Calculated properties

Q: What does DFT-HSE06 give for a (110) film of Co3Pt2Al (about 8 Å thick ({110} on the underlying tetragonal axes), with Mn for the outermost Al) (remark: doubtful)?
A: The DOS within ~0.2 eV of E_F is 0.336 states/eV per atom.

Q: What does PET-OMat-S (machine-learned potential) give for Ba substituting for Hf (12-fold site) in Hf5Te4 [I4/m] (1 in 15)?
A: The substitution energy is 2.91 eV.

Task: estimate the HISS result for the (010) surface of Cs2Cd2SPo2 [C2/m] (7.1 Å film).
Answer: electron affinity (EA) 2.64 eV

Q: What does DFT-r2SCAN give for a P dopant on a Te site (PTe) in SnZnCu2Se3Te [No. 8] (on 1 of 4 sublattice sites)?
A: The a is 8.166 angstrom, the b-axis lattice constant is 8.086 angstrom, the c lattice constant is 7.072 angstrom, the average distance from the dopant site to its 4 nearest neighbors is 2.319 angstrom and the volumetric strain based on volume per atom is -2.296 %.

Q: What does DFT-HSE06 give for an As dopant on a P site (AsP) (8-fold site) in Rh4ScLa2P3 [No. 115] (on 1 of 12 sublattice sites)?
A: The DOS within ~0.4 eV of E_F is 0.356 states/eV per atom.

Task: estimate the DFT-PBEsol result for AuMn2N(11-20) surface [No. 166] (film 8.6 angstroms in thickness).
Answer: magnetic moment 1.25 μB per atom

Task: estimate the DFT-HSE06 result for Ir3MoTi4 [No. 139] (remark: doubtful: it includes the strain energy of another functional's geometry).
Answer: E_f -0.94 eV per atom

Q: What does HSE06+D3(BJ) give for a sheet of InGa5Te4S2 [Cm] (1 layer) (remark: doubtful)?
A: The electron affinity (EA) is 3.51 eV.